Computed values

| Formula | Case | Functional | Remark | Transition-state energy relative to the separated reactants [eV] | Activation energy Ea referenced to the adsorbed state [eV] | Reaction energy before product desorption, relative to the separated reactants [eV] |
|---|---|---|---|---|---|---|
| bare Ru(0001) slab | reaction [CO2]H* + RuO4 → [CO2]ORuO2(OH)* at a full inhibitor layer of HCOOH (bound by HCOOH → CHO2* + ½ H2; 7.6 per nm²), lateral cell area: 1.57 nm² | optB88-vdW//r2SCAN+rVV10 | not checked against measurements | -0.09 | 1.14 | -1.89 |